| Crystal | Method | Remark | Result |
|---|---|---|---|
| a single Co adatom on TiN(111), with a full layer of O in the places of the next N | r2SCAN+rVV10 | an idealized termination | shortest adatom–O bond length at the saddle point of the hop with the lowest activation energy 1.91 Å; adatom z coordinate at the saddle point of the easiest hop, with the clean surface's topmost atom at z = 0 1.24 Å; net Bader charge at the saddle point of the lowest-energy hopping path 0.92 e; unsigned Hirshfeld spin moment of the adatom in the transition state for the easiest hop 2.02 Bohr magnetons |
| single Ru adatom on Ru(0001) with 1/4 ML of adsorbed O | r2SCAN+rVV10 | the adatom is metastable, as it's lower once it enters or rearranges the surface; the slab's magnetism may be an artefact; the added element's arrangement is assumed | nearest-neighbour distance to O at the preferred adsorption site 1.83 Å; vertical adatom height in the most favourable adsorption site, referenced to the clean surface's outermost atom 0.59 Å; Bader charge at the lowest-energy site 0.39 e; absolute Hirshfeld spin moment of the adatom at its most stable site 0.00 Bohr magnetons |
| a single Co adatom on bare MgO(100) | r2SCAN+rVV10 | - | shortest adatom–O bond length at the saddle point of the hop with the lowest activation energy 2.33 Å; adatom z coordinate at the saddle point of the easiest hop, with the clean surface's topmost atom at z = 0 1.90 Å; net Bader charge at the saddle point of the lowest-energy hopping path -0.09 e; unsigned Hirshfeld spin moment of the adatom in the transition state for the easiest hop 2.79 Bohr magnetons |
| a single Cu adatom on bare RuO2(110) | rev-vdW-DF2 | - | nearest-neighbour distance to O at the preferred adsorption site 1.86 Å; vertical adatom height in the most favourable adsorption site, referenced to the clean surface's outermost atom 0.99 Å; Bader charge at the lowest-energy site 0.49 e; absolute Hirshfeld spin moment of the adatom at its most stable site 0.00 Bohr magnetons |
| single Cu adatom on bare α-quartz SiO2(0001), closed by siloxane bridges | r2SCAN+rVV10 | - | shortest adatom–O bond length at the saddle point of the hop with the lowest activation energy 2.92 Å; adatom z coordinate at the saddle point of the easiest hop, with the clean surface's topmost atom at z = 0 2.46 Å; net Bader charge at the saddle point of the lowest-energy hopping path 0.04 e; unsigned Hirshfeld spin moment of the adatom in the transition state for the easiest hop 0.88 Bohr magnetons |